Mo [Im-3m, cubic], under [100] uniaxial tensile stress / r2SCAN meta-GGA / length of the most stretched Mo–Mo bond at 0% tensile strain 3.151 Å / length of the most stretched Mo–Mo bond at 1% tensile strain 3.183 Å / length of the most stretched Mo–Mo bond at 2.5% tensile strain 3.230 Å / length of the most stretched Mo–Mo bond at 5% tensile strain 3.309 Å / length of the most stretched Mo–Mo bond at 7.5% tensile strain 3.388 Å / length of the most stretched Mo–Mo bond at 10% tensile strain 3.467 Å